First-principles data

According to r²SCAN+rVV10, the thallium hafnium iodide Tl2HfI6 in R-3 has a closest Hf–I contact distance of 2.84 Å and a closest Tl–I contact distance of 3.48 Å.

According to r2SCAN meta-GGA, the In-Sn-Bi compound In4SnBi in Pmmn has an ωp of 6.32 eV, a root-mean-square Fermi velocity of 9.81 ×10⁵ m/s, a λ × ρ0 of 12.9 ×10⁻¹⁶ Ω m², a smallest principal plasma frequency of 6.06 eV, a maximum plasma energy ħω_p of 6.62 eV and a figure of merit ρλ along the optimal transport axis of 12.3 ×10⁻¹⁶ Ω m².

At the r²SCAN+rVV10 level, the strontium bismuth antimonide Sr2Bi4Sb in Fmmm shows an ωp of 5.75 eV, a root-mean-square Fermi velocity of 9.38 ×10⁵ m/s, a λ × ρ0 of 14.6 ×10⁻¹⁶ Ω m², a smallest principal plasma frequency of 4.83 eV, a maximum plasma energy ħω_p of 6.17 eV and a figure of merit ρλ along the optimal transport axis of 12.7 ×10⁻¹⁶ Ω m².

According to r²SCAN + spin-orbit coupling, C26H22N6 in P-1 has a r2SCAN Eg w/ SOC of 2.30 eV.

At the r2SCAN meta-GGA level, the Ba-Ca-La-Ir compound BaCa2LaIr in P4/mmm shows an absorptive part of the interband relative permittivity at 0.5 eV of 38, an absorptive part of the interband relative permittivity at 0.75 eV of 28, an absorptive part of the interband relative permittivity at 1 eV of 21, an absorptive part of the interband relative permittivity at 1.25 eV of 19, an absorptive part of the interband relative permittivity at 1.5 eV of 14 and an absorptive part of the interband relative permittivity at 2 eV of 14.

At the r2SCAN meta-GGA level, Zr2ON2 in P1 shows a ΔHf of -2.34 eV per atom.

According to r²SCAN+rVV10, the barium lanthanum sulfide BaLa5S6 in C2/m has a stiffness coefficient c44 of 64.6 GPa, a stiffness coefficient c55 of 64.4 GPa, a stiffness coefficient c66 of 44.5 GPa, a stiffness coefficient c15 of -28.3 GPa, a stiffness coefficient c25 of 28.5 GPa and a stiffness coefficient c35 of 0.5 GPa.

At the r2SCAN meta-GGA level, Li2EuSiO4 in P3_121 shows a B/G of 1.60, a longitudinal sound velocity of 6.14 km s⁻¹, a vt of 3.58 km s⁻¹, an average sound speed v_avg of 3.97 km s⁻¹, a ΘD of 528 K and a lower limit of lattice thermal conductivity of 1.5 W/m-K.